Calculated properties

Calculations on Si₉C₇ [#156] with MN15-L (remark: doubtful: the cell's symmetry or starting geometry may have kept it from a lower structure) yield a D(E) averaged from about 0.4 eV below to about 0.4 eV above E_F of 0.175 states/eV per atom.
With r2SCAN+SOC, we obtain for Ba6Zn2AgIn3 [Immm] (remark: doubtful: it includes the strain energy of another functional's geometry) a ΔH_f of -0.35 eV per atom.
With TM, we obtain for CoNiP [#129] a ΔH_f of -0.55 eV per atom.
With DFT-r2SCAN, we obtain for Fe₂TeSeS₂ [#6] a volume of 16.4 Å³/atom.
With DFT-PBEsol, we obtain for Zn₂Ni₁₂CuAg [#65] (-0.75% biaxial strain parallel to (001)) a magnetization M of 0.30 μ_B/atom.
Calculations on LiAg₂NiO₃ [#1] with PBE+U yield a volume of 13.4 Å³/atom.
Calculations on Ce₂CuAuO₂S₂ [#11] (keeping the Ce₂CuAgO₂S₂ lattice) with DFT-PBEsol yield a magnetization M of 0.16 μ_B/atom.
Calculations on La3Au2 [I4/mmm] with DFT-HSE06 (remark: doubtful: it relaxed to a cell whose proportions differ from the given one's by over 8%; without LO-TO splitting) yield a maximum zone-center phonon frequency (no LO-TO splitting) of 105 cm-1.
Calculations on ZnMoF₆ [#123] (P4/mmm chemical order, 33% hetero-pairs) with DFT-r2SCAN yield a volume of 16.2 Å³/atom.
Calculations on Ba₃Sr₃Ir₃Al₂Ga [#8] (uniaxial [010] strain of +1.6%) with MACE-MPA-0 (machine-learned potential) yield a strain energy E_s of 0.914 meV/atom and an axial stress under uniaxial loading (tensile positive) of 0.523 GPa.
Calculations on Y₂PdAu₃Ga₄ [#115] (keeping the Y₂PdCu₃Ga₄ lattice) with optB88-vdW+SOC yield a theoretical VBM–CBM gap of 0.00 eV.
With DFT-r2SCAN, we obtain for Ca₂MgNi₄Al₃ [#115] (keeping the Ca₂MgPt₄Al₃ lattice) a D(E) averaged from about 0.2 eV below to about 0.2 eV above E_F of 0.605 states/eV per atom.
Calculations on Co₃Ga [#63] with DFT-PBEsol yield a volume of 11.0 Å³/atom.
Calculations on cadmium hexafluorozirconate [#163] (-0.5% biaxial strain parallel to (0001)) with TM yield a theoretical lowest direct band-gap energy E_dir of 5.998 eV.
With DFT-r2SCAN, we obtain for MgHgSe2 [P-4m2] a C33 of 58.46 GPa, a C44 of 23.16 GPa, a Voigt-Reuss-Hill Poisson ratio ν_VRH of 0.359, an isotropic aggregate V_P of 3.522 km/s, a transverse sound velocity v_t of the polycrystalline aggregate of 1.653 km/s and a Θ_D (elastic) of 182.7 K.
Calculations on CeAg₃As₂ [#164] (keeping the CeAg₃Sb₂ lattice) with WC yield a magnetization M of 0.16 μ_B/atom.
With DFT-HSE06, we obtain for Mg₄ZnHgAs₄ [#156] (uniaxial [0001] strain of -3%) a theoretical VBM–CBM gap of 0.59 eV.
Calculations on CrPt₆Ga [#123] with DFT-PBEsol yield a ΔH_f of -0.33 eV per atom.
Calculations on In₆PBi₂Sb₃ [#8] (uniaxial [001] strain of +1%) with DFT-r2SCAN yield a D(E) averaged from about 0.4 eV below to about 0.4 eV above E_F of 0.075 states/eV per atom, a strain energy E_s of 0.544 meV/atom and an axial stress under uniaxial loading (tensile positive) of 0.519 GPa.
Calculations on HfZrIr₂Co₂Cd₂ [#115] with DFT (LDA) yield a D(E) averaged from about 0.2 eV below to about 0.2 eV above E_F of 0.399 states/eV per atom.
Calculations on CaPdCuGa2 [I-4m2] with PET-OMAD-S (machine-learned potential) yield a VRH shear modulus G of 19.71 GPa, an isotropic Young's modulus in the Voigt–Reuss–Hill (VRH) scheme of 54.41 GPa, a C11 of 98.40 GPa, a C12 of 47.57 GPa, a C13 of 77.43 GPa and a C33 of 111.7 GPa.
With DFT (LDA), we obtain for Y₂CuAl [#123] a D(E) averaged from about 0.2 eV below to about 0.2 eV above E_F of 0.695 states/eV per atom and an average Fermi velocity of 3.241 10⁵ m/s.
With PET-OMat-S (machine-learned potential), we obtain for Hg₆Zn₄Se₂TeS₇ [#6] a ΔH_f of -0.33 eV per atom.
Calculations on La3Te4 [I-43d] (+2% uniaxial strain along [110]) with HSE12 yield a theoretical VBM–CBM gap of 0.00 eV.